Simulation summary

Q: What does DFT-r2SCAN give for LiTa3B8 (P6/mmm)?
A: The colour CIELAB (L*) is 76, the colour CIELAB (a*) is 2, the colour CIELAB (b*) is -1 and the colour CIELAB (C*) is 3.